| Formula | Space group | Case | Functional | Remark | Result |
|---|---|---|---|---|---|
| Co(CO)3(NO) adsorbed on the Co(0001) surface | - | - | detailed balance with unit sticking on rev-vdW-DF2 | this method missed its lab check on binding energies; a ligand is bound by another atom than usual; some starts fell apart, so it may be short-lived | log10 k_des(200 °C) in s⁻¹ -11.3; log10 k_des(300 °C) in s⁻¹ -5.9; log10 k_des(400 °C) in s⁻¹ -2.2 |
| alpha-Al2O3 | - | defect pair of a Si dopant on an Al site and a H interstitial defect, charge -1, spin 1/2, about C3 symmetry, nucleus: O with 4 Al at 1.85 to 1.98 Å, 3.94 Å from the atom with the most spin, mean of 3 alike | PBEsol on HSE06 geometries | - | ¹⁷O A_iso -6.99 MHz; anisotropic part b of the ¹⁷O hyperfine interaction (A∥ = a_iso + 2b) -0.45 MHz; eQV_zz/h at the ¹⁷O nucleus 2.17 MHz; Voronoi spin population of the atom 0.003 electrons |
| Ru (0001), bare | - | MoCl5 adsorbed on a full inhibitor layer of aniline (bound by aniline → C6H6N* + ½ H2; 1.9 per nm²), cell footprint 1.57 nm² | optB88-vdW//r2SCAN+rVV10 | not checked against measurements; the inhibitors move aside, over an unknown barrier | molecular ΔE_ads (negative for binding) -4.08 eV |
| a single Rh adatom on bare GaN(10-10) | - | - | transition-state theory on rev-vdW-DF2 with r2SCAN+rVV10's prefactor | the same calculation in r2SCAN+rVV10 missed its lab check on barriers | hopping rate per path in the second easiest direction at 25 °C 1.9e-07 s⁻¹; hopping rate per path in the second easiest direction at 100 °C 0.0013 s⁻¹; hopping rate per path in the second easiest direction at 250 °C 31 s⁻¹; hopping rate per path in the second easiest direction at 400 °C 8100 s⁻¹ |
| initially bare α-quartz SiO2(0001), closed by siloxane bridges, after replacing 1.4 O per nm² by 2 Cl each | - | 1.44 nm² cell | HSE06//r2SCAN+rVV10 | a rebuilt layer, which a real surface needn't reach | vacuum potential energy step change from the unmodified surface, relative to the deep-slab potential 0.05 eV |
| clean Si(001)-(2×1) | - | reaction SiHCl3(g) → SiHCl2* + Cl* (dissociative adsorption; the two halves go to the two atoms of one dimer) at whichever two nearby dimer atoms give the lowest path (bare Si and bare Si), cell cross-section 2.36 nm² parallel to the surface | r2SCAN+rVV10 | - | zero-point vibrational contribution to the activation energy out of the adsorbed precursor state -0.01 eV; ZPE correction to the transition state energy, referenced to the separated reactants 0.00 eV; ΔE_ZPE of adsorption, prior to reaction 0.01 eV; zero-point vibrational energy (ZPVE) correction to the reaction energy of the product relative to the separated reactants 0.03 eV |
| MoO2Cl2_ads + H_ads → MoO2Cl_ads + HCl_ads on Mo2N(001) (β phase, Mo/N-terminated) | - | - | optB88-vdW//rev-vdW-DF2 | the same calculation in rev-vdW-DF2 missed its lab check; probably too high; only an estimate, as no saddle converged | Ea relative to separately adsorbed reactants 2.42 eV |
| aqueous conversion of [Bi(NH3)2(OH)(H2O)3]²⁺ (roughly octahedral, singlet) to [Bi(NH3)2(OH)(H2O)2]²⁺ (square pyramidal, singlet) | - | H₂O(l) used to balance the equation | r2SCAN-D4/SMD//B3LYP-D4 with no outer waters | not checked against measurements | standard Gibbs free energy change at 25 °C -1.6 kJ mol⁻¹ |
| 4H-SiC | P63mc | Ni on Si's site, 4H polytype, charge -2, spin 1, on the hexagonal site of Si, about C3v symmetry | DD-PBE0 on HSE06 geometries | - | net unpaired spin on all carbon atoms combined 0.46 electrons; net unpaired spin on all nickel atoms combined 1.41 electrons; net unpaired spin on all silicon atoms combined 0.12 electrons |
| AlN(10-10) slab, initially bare, with Cl surface coverage of 2.2 atoms per square nanometre | - | simulation cell with a 0.93 nm² cross-section parallel to the surface | rev-vdW-DF2//r2SCAN+rVV10 | - | vacuum potential energy step change from the unmodified surface, relative to the deep-slab potential 0.53 eV |
| HF on Al/Ni-terminated NiAl(110) | - | - | optB88-vdW//rev-vdW-DF2 | the same calculation in rev-vdW-DF2 missed its lab check on binding energies | Gibbs adsorption energy within the harmonic approximation at 200 °C and 10 Pa 0.69 eV; Gibbs adsorption energy within the harmonic approximation at 300 °C and 10 Pa 0.88 eV; Gibbs adsorption energy within the harmonic approximation at 400 °C and 10 Pa 1.06 eV |
| single gas-phase pair of neutral Nb and Hf atoms | - | unrestricted formalism, lowest electronic state obtained | scalar-relativistic Hartree-Fock | unlike r2SCAN's | N↑ − N↓ at 1.5 Å separation 3; N↑ − N↓ at 1.6 Å separation 3; N↑ − N↓ at 1.8 Å separation 3 |